hydroxylated rutile SnO2(110), with 4.7 terminal OH and 4.7 bridging OH per nm², reaction O-H* + SnMe4 → O-SnMe3* + CH4 (first ligand exchange), 1.29 nm² cell by RPBE//r2SCAN+rVV10 (remark: r2SCAN+rVV10 missed its lab check on barriers; sensitive to the slab's thickness) → Ea from the adsorbed state 1.54 eV, ETS relative to separated reactants 1.89 eV, Ea,rev (from adsorbed products) 1.88 eV, effective energy barrier including the desorption step (largest climb from any state to any later state) 1.89 eV
HCOOH(a) → HCO(a) + OH(a) on Ru(10-15) precovered with 8.9 × 10¹⁴ CO/cm², 1.35 nm² cell by rev-vdW-DF2 (remark: this method missed its lab check on clean surfaces' barriers; the barrier may be too high, as the path starts above the reactants' lowest state; the layer rearranges into a higher form than its reference, and a lower one may exist; the search may have missed a lower arrangement of the layer) → transition-state energy relative to that on the clean surface, both referenced to the gas phase 1.03 eV
the aqueous cleavage of the Si-N bond of Si(NHSiH3)2(OH)-NHSiH3 (a cluster model of silicon nitride) by water (helped by acetic acid), 3 further explicit waters, etchant at 1 mol/L, associative path by ωB97M-V/C-PCM//B3LYP-D4 (remark: this method missed its lab check; in ωB97M-V/SMD it lies below a neighboring minimum, so is no barrier from that side) → G(TS2) − G(separated reactants) for the Si–N bond-breaking step at 25 °C 29.9 kJ/mol
Si2N2O in Cmc2_1, diffusion of interstitial S, path: the lowest for long-range travel along one line, charge -2 by GGA-PBEsol (remark: not checked against measurements) → migration barrier 0.85 eV, ΔVm (> 0 if the migration barrier rises under compression) 0.0 Å3, biaxial strain sensitivity of the activation energy for migration, (001) plane, tension positive -26 meV/%, strain derivative of the migration barrier for uniaxial stress along [100] (tensile strain positive) -6 meV/%